With r2SCAN+rVV10, we obtain for orthorhombic KSi<sub>2</sub>O<sub>5</sub>H in No. 19 a mass density of 2.48 g/cm3, a ΔE vs. competing phases of -5 meV per atom and a cohesive energy E<sub>c</sub> of 5.63 eV/atom. As measured, KSi2O5H (orthorhombic) has a density of 2.417 g/cm³ (listed as specific gravity).
Calculations on K3V(O2)4 in I-42m with DFT-r2SCAN yield a net magnetic moment μ of 0.00 μ_B/atom.
With DFT-r2SCAN, we obtain for triclinic Co<sub>4</sub>F<sub>11</sub> in No. 1 a mass density of 3.63 g/cm3, a ΔE vs. competing phases of 49 meV per atom, a cohesive energy E<sub>c</sub> of 4.03 eV/atom and an electronic DOS g(E<sub>F</sub>) of 0.89 per eV per atom.
Calculations on Cd2Ni3F12 in R-3 with r2SCAN+U (remark: the magnetic order is undecided) yield a maximum on-site magnetic moment of 1.75 Bohr magnetons, a μ<sub>0M</sub> of 0.22 T and a ferromagnetic stabilization energy relative to the lowest competing magnetic order of 0.0 meV per magnetic atom.